Simulation summary

Within PBEsol ΔSCF on r²SCAN+rVV10 geometries, a surface Zn atom (bonded to 3 O, and to I of the adsorbate; 1.2 Å below the adsorbate-free surface's top heavy atom; one of 2 alike) beside reacted SiH2I2 (split into SiH2 (on O) and 2 × I (on Zn)) on hydroxylated wurtzite ZnO(0001) (5.6 bridging OH/nm²) (surface concentration Γ = 0.92 nm⁻²) (remark: its lab check passed, but had no case like this; the slab has an unscreened polarization field; the slab's own field lowers the top's lines by roughly 0.2 eV against the substrate's; other products may be lower) is found to have a core-level Zn 2p3/2 binding-energy shift (relative to the substrate's own line) of 0.31 eV.